TiNbAlN (space group P-6m2, no. 187), neutral titanium interstitial, 32-atom supercell, referenced to the pure elements
functional: r2SCAN+SOC
remark: doubtful: it includes the strain energy of another functional's geometry
defect formation energy: 3.85 eV

Sc2In2S (space group R-3m), neutral O interstitial, 35-atom cell
functional: r2SCAN
maximum host-atom displacement: 0.550 Å